Ti4ZnInO2 [P-6m2] (biaxially strained by -1.2% in the (10-10) plane) was studied in DFT-PBEsol, where its frequency of the lowest Γ-point optical mode (negative values denote imaginary frequencies) equals 77.65 cm-1.
Within hybrid DFT (HSE06), BaSrPdAg [Amm2] (biaxially strained by -1% in the (001) plane) is found to have an electronic density of states near the Fermi level (within about 0.2 eV) of 0.451 states/eV per atom, a Fermi velocity averaged over the Fermi surface of 5.571 10⁵ m/s, an E(ε) − E(0) of 1.022 meV atom⁻¹ and a mean in-plane stress (negative in compression) of -0.521 GPa.
Within DFT (r2SCAN), Cd5HgS2Te4 [P3m1] is found to have a mh* (harmonic average over directions) of 0.175 mₑ.
Si4C3Ge [Pmm2] (biaxially strained by +2% in the (001) plane) was studied in MS-B86bl, where its average volume per atom equals 13 A^3/atom.
Within hybrid DFT (HSE06), KCa2InBr6 [R3] is found to have a CBM effective mass of 0.72 mₑ.
TaV3Si2C2 [P3m1] was studied in DFT (r2SCAN), where its volumetric mass density equals 7.249 g/cm3, its average nearest-neighbor distance ⟨dNN⟩ equals 2.181 Å, its cell length a equals 3.025 Å, its c equals 11.96 Å and its mean bond length between the Si site and its 12 nearest neighbours equals 2.789 Å.
ordered GaP0.25As0.5Sb0.25 [Amm2] was studied in DFT (r2SCAN) (remark: without LO-TO splitting), where its highest optical phonon frequency at Γ equals 335 cm-1.
Cs2TeCl4I2 [I4/mmm] (3 GPa) was studied in DD-RSH-CAM, where its computed band gap equals 2.5 eV.
Within DFT (LDA), Y3Ru2Au [P4/mmm] (remark: doubtful) is found to have an electronic density of states near the Fermi level (within about 0.2 eV) of 0.466 states/eV per atom.
YTeH [P-6m2] (-2.4% [0001] uniaxial strain) was studied in SevenNet-0+D3(BJ) (machine-learned potential), where its average volume per atom equals 18 A^3/atom.
Within BEEF-vdW, Pd2Ni4AgAuSn4 [Immm] is found to have an electronic density of states near the Fermi level (within about 0.4 eV) of 0.563 states/eV per atom and a mixing enthalpy with respect to Cmmm PdNi2AgSn2 and Cmmm PdNi2AuSn2 of 0.221 meV atom⁻¹.
Within SCAN+rVV10, ordered Zr0.5Ti0.5Se1.5S1.5 [Pm] is found to have an average volume per atom of 21 A^3/atom.